Calculated properties

the reaction H2O* → OH* + H* on Rh(211) precovered with 1.7 (EtCp) per nm², 1.78 nm² cell / r²SCAN+rVV10//rev-vdW-DF2 (remark: the same calculation in rev-vdW-DF2 missed its lab check on clean surfaces' barriers; any barrier to entering the layer is left out; the slab's lower magnetic state isn't used) / transition-state energy referenced to the vapour-phase reactant: -0.02 eV
reaction HI* → H* + I* on Ir(111) precovered with 1.9 (Cp) per nm², 1.61 nm² of surface per periodic cell / rev-vdW-DF2 (remark: this method missed its lab check on clean surfaces' barriers; the layer has a lower arrangement that the search missed; counts from the reactant's rearranged layer; the top may be too high, as its layer is in a higher form than the reactant's; any barrier to entering the layer is left out; the saddle is mainly another motion than the bond's breaking) / transition-state energy referenced to the vapour-phase reactant: -0.29 eV
elementary step CH3CH(CH3)OH* → CH3C(CH3)OH* + H* over Mo(110) in the presence of 1.7 adsorbed PhEt molecules per nm², 1.75 nm² cell, PhEt: ethylbenzene / optB88-vdW//rev-vdW-DF2 (remark: the same calculation in rev-vdW-DF2 missed its lab check on clean surfaces' barriers; the search may have missed a lower arrangement of the layer; any barrier to entering the layer is left out) / transition-state energy referenced to the vapour-phase reactant: 0.13 eV
the reaction Cu(dmap)2* → Cu(CH3N(CH3)CH2C(CH3)O)(dmap)* + H* on Al-terminated θ-CuAl2(001) precovered with 2.7 C2H5 per nm², 1.83 nm² cell, dmap: 1-dimethylamino-2-propoxide / RPBE//rev-vdW-DF2 (remark: further bonds break past the saddle) / transition-state energy referenced to the vapour-phase reactant: -0.14 eV
formation of Al(CH3CH(CH2)CH3)2* and (Cp)* from Al(CH3CH(CH2)CH3)2(Cp)* on RuAl(110) terminated by both Al and Ru atoms / RPBE//rev-vdW-DF2 / transition-state energy referenced to the vapour-phase reactant: -0.55 eV
SiH2Cl2(a) → SiH2Cl(a) + Cl(a) on Si-terminated Mo3Si(110) predosed to a coverage of 17.7 Mo atoms/nm², 1.35 nm² of surface per periodic cell / rev-vdW-DF2 (remark: this method missed its lab check on clean surfaces' barriers; a reactant or product has no intact minimum; further bonds break past the saddle) / transition-state energy referenced to the vapour-phase reactant: -1.19 eV
the reaction HI* → H* + I* on Si-terminated TaSi2(10-12) precovered with 7.9 Si per nm², 1.53 nm² cell / RPBE//rev-vdW-DF2 / transition-state energy referenced to the vapour-phase reactant: 0.24 eV / transition-state destabilisation relative to the clean surface, both energies referenced to the gas (positive = less stable): 0.11 eV
the reaction RuCp2* → Ru(cyclo[CCHCHCHCH])(Cp)* + H* on Ru/Si-terminated CsCl-type RuSi(110) / rev-vdW-DF2 (remark: this method missed its lab check; the barrier may be too low, as DFT didn't follow the whole path) / transition-state energy referenced to the vapour-phase reactant: -0.25 eV
the reaction CH3CH(CH3)OH* → CH3CH(CH2)OH* + H* on Ru(0001) precovered with 1.3 PhEt per nm², 1.59 nm² cell, PhEt: ethylbenzene / optB88-vdW//rev-vdW-DF2 (remark: the same calculation in rev-vdW-DF2 missed its lab check on clean surfaces' barriers; any barrier to entering the layer is left out) / transition-state energy referenced to the vapour-phase reactant: -0.04 eV
reaction SiH3N(CH3)2* → N(CH3)2* + SiH3* on Si-terminated CoSi2(111) precovered with 4.0 (Cp) per nm², 1.49 nm² of surface per periodic cell / rev-vdW-DF2 (remark: this method missed its lab check on clean surfaces' barriers; the layer has a lower arrangement that the search missed; the barrier may be too high, as the path starts above the reactants' lowest state; the barrier may be too low, as DFT didn't follow the whole path) / transition-state energy referenced to the vapour-phase reactant: 1.98 eV
dissociation of adsorbed Si2H6 into SiH3SiH2* and H* on Si-terminated MoSi2(112) (tetragonal phase) bearing 9.7 CO per nm², 1.24 nm² of surface per periodic cell / optB88-vdW//rev-vdW-DF2 (remark: the same calculation in rev-vdW-DF2 missed its lab check on clean surfaces' barriers; the layer has a lower arrangement that the search missed; the surface itself rearranges; the layer rearranges into a higher form than its reference, and a lower one may exist; may include a further rebuilding of the surface; a lower path may have been missed; any barrier to entering the layer is left out; the top lies below the separated reactants or products) / transition-state energy referenced to the vapour-phase reactant: -0.14 eV
the reaction Co(CO)3(NO)* → Co(CO)3* + NO* on Co/Si-terminated CoSi(100) precovered with 3.4 CO per nm², 1.17 nm² cell / r²SCAN+rVV10//rev-vdW-DF2 (remark: the same calculation in rev-vdW-DF2 missed its lab check on clean surfaces' barriers; the barrier may be too high, as the path starts above the reactants' lowest state; the slab's lower magnetic state isn't used) / transition-state energy referenced to the vapour-phase reactant: -1.82 eV
surface reaction SiH2Cl2* → SiH2Cl* + Cl* over MnP-structured RhSi(011), Si-terminated, axes b < a < c, with a preadsorbed F density of 10.1 per nm², 1.58 nm² of surface per periodic cell / optB88-vdW//rev-vdW-DF2 (remark: the same calculation in rev-vdW-DF2 missed its lab check on clean surfaces' barriers; the layer has a lower arrangement that the search missed; the surface itself rearranges; counts from the reactant's rearranged layer; the top may be too high, as its layer is in a higher form than the reactant's; may include a further rebuilding of the surface; any barrier to entering the layer is left out; only an estimate, as no saddle converged) / transition-state energy referenced to the vapour-phase reactant: 0.13 eV
SiClF3* → SiClF2* + F* step on ZrSi2(021) with Si termination and axes c < a < b / RPBE//rev-vdW-DF2 (remark: the saddle is mainly another motion than the bond's breaking) / transition-state energy referenced to the vapour-phase reactant: 0.76 eV
the reaction Al(CH3)3* → Al(CH3)2* + CH3* on Al-terminated Al3Ti(110) precovered with 8.6 Br per nm², 1.4 nm² cell / optB88-vdW//rev-vdW-DF2 (remark: the same calculation in rev-vdW-DF2 missed its lab check on clean surfaces' barriers; the layer has a lower arrangement that the search missed; the surface itself rearranges; counts from the reactant's rearranged layer; the top may be too high, as its layer is in a higher form than the reactant's; may include a further rebuilding of the surface; any barrier to entering the layer is left out) / transition-state energy referenced to the vapour-phase reactant: 0.15 eV
elementary step AlCl3* → AlCl2* + Cl* on Al3Sc(111) (Al/Sc termination, N(CH3)2 precoverage 4.3 nm⁻²), 1.16 nm² of surface per periodic cell / RPBE//rev-vdW-DF2 (remark: the saddle has no imaginary mode on a rigid slab; the surface itself rearranges) / transition-state energy referenced to the vapour-phase reactant: 0.89 eV
the reaction SiH2Cl2* → SiHCl2* + H* on Si-terminated tetragonal WSi2(112) precovered with 18.5 W per nm², 1.24 nm² cell / r²SCAN+rVV10//rev-vdW-DF2 (remark: the same calculation in rev-vdW-DF2 missed its lab check on clean surfaces' barriers; the layer is metastable; only an estimate, as no saddle converged; a reactant or product has no intact minimum; further bonds break past the saddle) / transition-state energy referenced to the vapour-phase reactant: -4.27 eV
Ti(CH3CH(CH3)O)4* -> Ti(CH3CH(CH3)O)3* + CH3CH(CH3)O* on Si-terminated C54-TiSi2(111) with 13.2×10¹⁴ H cm⁻² preadsorbed, 1.82 nm² of surface per periodic cell / RPBE//rev-vdW-DF2 (remark: the layer has a lower arrangement that the search missed; the saddle has no imaginary mode on a rigid slab; the surface itself rearranges; the search may have missed a lower arrangement of the layer; may include a further rebuilding of the surface; any barrier to entering the layer is left out) / transition-state energy referenced to the vapour-phase reactant: 1.91 eV
Ta(CH3)3Cl2(a) → Ta(CH2)(CH3)2Cl2(a) + H(a) on Al-terminated Al3Ta(110) predosed to a coverage of 17.9 Ta atoms/nm², 1.4 nm² of surface per periodic cell / optB88-vdW//rev-vdW-DF2 (remark: the same calculation in rev-vdW-DF2 missed its lab check on clean surfaces' barriers) / transition-state energy referenced to the vapour-phase reactant: -5.07 eV
the reaction Si2Cl6* → SiCl2SiCl3* + Cl* on Si-terminated NbSi2(10-12) precovered with 7.8 Cl per nm², 1.53 nm² cell / RPBE//rev-vdW-DF2 (remark: the surface itself rearranges; counts from the reactant's rearranged layer; only an estimate, as no saddle converged) / transition-state energy referenced to the vapour-phase reactant: 3.97 eV
reaction SiH4* → SiH3* + H* on Ni-terminated δ-Ni2Si(100) (axes b < a < c) precovered with 1.9 (EtCp) per nm², 1.57 nm² of surface per periodic cell / optB88-vdW//rev-vdW-DF2 (remark: the same calculation in rev-vdW-DF2 missed its lab check on clean surfaces' barriers; any barrier to entering the layer is left out; the top lies below the separated reactants or products) / transition-state energy referenced to the vapour-phase reactant: -1.26 eV
the reaction Pt(CH3)2(CO)2* → Pt(CH2)(CH3)(CO)2* + H* on Si-terminated PtSi(011) (axes b < a < c) precovered with 2.5 H per nm², 1.58 nm² cell / optB88-vdW//rev-vdW-DF2 (remark: the same calculation in rev-vdW-DF2 missed its lab check on clean surfaces' barriers) / transition-state energy referenced to the vapour-phase reactant: 0.04 eV / transition-state destabilisation relative to the clean surface, both energies referenced to the gas (positive = less stable): 0.72 eV
the reaction SiH3Cl* → SiH3* + Cl* on Ni/Si-terminated NiSi(111) precovered with 2.6 PF3 per nm², 1.16 nm² cell / r²SCAN+rVV10//rev-vdW-DF2 (remark: the same calculation in rev-vdW-DF2 missed its lab check on clean surfaces' barriers; any barrier to entering the layer is left out) / transition-state energy referenced to the vapour-phase reactant: 0.19 eV
SiHCl3(a) → SiCl3(a) + H(a) on Si-terminated NiSi2(111) predosed to a coverage of 8.7 Cl atoms/nm², 1.15 nm² of surface per periodic cell / r²SCAN+rVV10//rev-vdW-DF2 (remark: the same calculation in rev-vdW-DF2 missed its lab check on clean surfaces' barriers; the barrier may be too high, as the path starts above the reactants' lowest state; the surface itself rearranges; the layer rearranges into a higher form than its reference, and a lower one may exist) / transition-state energy referenced to the vapour-phase reactant: 2.52 eV
the reaction N2* → 2 N* on Al/Cu-terminated η2-CuAl(001) (axes b < c < a) / RPBE//rev-vdW-DF2 / transition-state energy referenced to the vapour-phase reactant: 2.20 eV